Calculated properties

[r2SCAN ΔSCF] InGaZnO4 [P2/m], Ga on Zn's site next to a vacancy of In, Ga and Zn ordered in rows, charge -2, on the In site with 6 O at 2.15 to 2.21 Å, atom: O with 1 Zn at 1.88 Å and 2 In at 2.06 Å, 2.4 Å from the defect (remark: such values missed their lab check): O 1s core-level shift relative to the same site in the perfect crystal = -1.58 eV, O 1s core-level binding energy shift relative to the average over O sites in the perfect crystal = -1.82 eV, O 1s initial-state CLS vs. the equivalent site in defect-free bulk = -1.71 eV, screening contribution to the O 1s binding-energy shift with respect to the corresponding site in the pristine crystal = 0.13 eV
[RPBE//r2SCAN+rVV10] Pt(111) with its terrace covered by 0.9 Br per nm², etch step *Pt + *Br → PtBr(g) (the Pt is an adatom, and takes Br from the terrace), simulation cell with a 1.07 nm² cross-section parallel to the surface (remark: not checked against measurements; another form of the site takes a further ligand with no barrier; its electronic state is in doubt; the open-shell product is less sure): reaction energy to the separated products = 2.52 eV
[rev-vdW-DF2 on r2SCAN+rVV10 geometries] amorphous SiO2 of low density, one HF molecule, at one cell's bottleneck, in a ring of 9 Si and 9 O atoms, centred 2.56 Å from the nearest atom of the undisturbed glass, closest contact H to O 2.08 Å (remark: not checked against measurements; the glass is a bond-switching model; a lower path may be missing): energy barrier for permeation from the gas phase to the highest saddle point on the most favourable path through the glass = -0.10 eV, bottleneck energy of the easiest diffusion path through the glass, relative to the most stable site = 0.32 eV
[r2SCAN on HSE06 geometries] beta-silicon nitride [P6_3/m], silicon–nitrogen divacancy (V_{Si}–V_{N}), charge +1, spin 1, on the N site with 3 Si at a mean 1.73 Å, about C1 symmetry, nucleus: N with 2 Si at 1.69 to 1.70 Å, with the most spin (remark: in a test radical the isotropic part was over 25% off the all-electron value): isotropic part of the nitrogen-14 hyperfine tensor = 31.3 MHz, axial part b of the ¹⁴N hyperfine interaction (A∥ = a_iso + 2b) = 17.1 MHz
[harmonic transition-state theory on RPBE//rev-vdW-DF2] the reaction CH2C(C)CH* → CH2CCH* + C* on Ru(10-11): base-10 logarithm of the forward reaction rate constant in s⁻¹ at 200 °C = 1.5, base-10 logarithm of the forward reaction rate constant in s⁻¹ at 300 °C = 3.6, base-10 logarithm of the forward reaction rate constant in s⁻¹ at 400 °C = 5.1, log10 k_b (s⁻¹ per site, unit coverages) at 300 °C = -3.0
[r2SCAN+rVV10] H:Si(111) surface, reaction SiH3(g) + H* → SiH4(g) (abstraction by a radical) at a surface Si atom, calculated in a cell of 1.15 square nanometers (remark: not checked against measurements): ΔE_ads of the pre-reaction complex (negative when bound) = -0.14 eV, energy of the separated products relative to the separated reactants = -0.50 eV, reaction energy ΔE_r before product desorption, referenced to the separated reactants = -0.65 eV, desorption energy of the gas-phase product = 0.14 eV
[r2SCAN+rVV10] a free-standing (100) film of 6 cation layers cut from antipolar orthorhombic (Pbca) HfO2, indexed on a 10.0 × 5.2 × 5.0 Å cell, with 2 × (O replaced by 2 F) on each face per 26 Å² cell (remark: not checked against measurements): interlayer spacing between cation layers 1 and 2 (numbered from the surface, averaged over both faces) = 2.536 angstrom, interlayer spacing between cation layers 2 and 3 (numbered from the surface, averaged over both faces) = 2.661 angstrom, interlayer spacing between cation layers 3 and 4 (numbered from the surface, averaged over both faces) = 2.336 angstrom
[harmonic transition-state theory on rev-vdW-DF2] surface reaction BH3(ads) + F(ads) → BH2(ads) + HF(ads) on Mo(110) (remark: this method missed its lab check on barriers): common logarithm of the rate constant of the forward reaction in s⁻¹ per site, at 200 °C and unit coverages = -3.2, common logarithm of the rate constant of the forward reaction in s⁻¹ per site, at 300 °C and unit coverages = -0.1, common logarithm of the rate constant of the forward reaction in s⁻¹ per site, at 400 °C and unit coverages = 2.1, log10 k_b (s⁻¹ per site, unit coverages) at 300 °C = 10.8
[DD-r2SCAN] wurtzite AlN [P63mc], Be on Al's site, in its lowest form at each charge (remark: not checked against measurements): (0/−) acceptor level above the valence band = 1.54 eV, pressure coefficient of the (0/-1) charge transition level with respect to the valence band edge = -13 meV/GPa, pressure coefficient of E_C − ε(0/-1) = 57 meV/GPa